Computed values

RuAl (Pm-3m, No. 221), substitutional Sn impurity at the Al site
functional: r2SCAN + defect scattering theory
remark: not checked against measurements
specific residual resistivity (dilute limit): 0.257 μΩ cm per at.%

bare W(110) surface, reaction Hf(MeCp)2Me(OMe) → Hf(MeCp)2(OMe)* + Me* (Hf(MeCp)2Me(OMe) = methoxo(methyl)bis(methylcyclopentadienyl)hafnium) at a full inhibitor layer of acetic acid (bound by AcOH → C2H3O2* + ½ H2; 7.4 per nm²), surface cell area 1.48 nm²
functional: optB88-vdW//r2SCAN+rVV10
remark: not checked against measurements; from a constrained structure, not a true saddle
transition-state energy relative to the separated reactants: 6.32 eV
transition-state destabilization by the inhibitor (positive if raised), inhibited minus uninhibited surface at their respective best sites: 8.73 eV

a-Al2O3 (7.2 OH/nm²), inhibitor layer of trichloro(propyl)silane (bound by Si(nPr)Cl3 + H* → SiC3H7Cl2* + HCl), surface cell area 1.11 nm²
functional: rev-vdW-DF2//r2SCAN+rVV10
remark: r2SCAN+rVV10 missed its lab check on layers' densities and losses; one patch of a glass that a learned potential made; the slab has a lower form
incremental reaction energy per molecule from 0 to 0.9 molecules per nm²: -0.94 eV
incremental reaction energy per molecule from 0.9 to 1.8 molecules per nm²: -0.96 eV
incremental reaction energy per molecule from 1.8 to 2.7 molecules per nm²: -0.63 eV
incremental reaction energy per molecule from 2.7 to 3.6 molecules per nm²: 0.17 eV

gas-phase reaction Sn(dmap)2 + H2O → Sn(OH)(dmap) + Hdmap, dmap: 1-dimethylamino-2-propoxo
functional: r2SCAN-D4//PBE0-D3(BJ)
remark: not checked against measurements; the saddle lies below the separated products; the barrier from the reactants' complex may be much higher
one-step barrier height in enthalpy at 298 K with respect to the free reactants: 23.3 kJ mol⁻¹